Simulation summary

r²SCAN+rVV10//rev-vdW-DF2 gives Al(CH3)3 on Ru(10-15) with 2.4 Me-amd nm⁻² preadsorbed (1.69 nm² cell, Me-amd: N,N'-dimethylacetamidinate) (remark: the same calculation in rev-vdW-DF2 missed its lab check on clean surfaces; an adsorbed state may be short-lived; it may split as it lands; the clean surface was searched harder than the layer; the clean surface's cell may differ in width) an adsorption energy relative to that on the clean surface (positive = destabilized) of 0.60 eV. r²SCAN+rVV10//rev-vdW-DF2 gives NH2 on Mo(321) with 1.2 preadsorbed C6H6 per nm² (supercell area of 1.67 nm²) (remark: the same calculation in rev-vdW-DF2 missed its lab check on clean surfaces; the clean surface's cell may differ in width) an adsorption energy relative to that on the clean surface (positive = destabilized) of 0.05 eV. rev-vdW-DF2 gives Rh(acac)(CO)2 on Rh(211) at a precoverage of 11.2 H per nm² (1.78 nm² cell, acac: acetylacetonate) (remark: this method missed its lab check on clean surfaces; an adsorbed state may be short-lived) an adsorption energy relative to that on the clean surface (positive = destabilized) of 1.11 eV.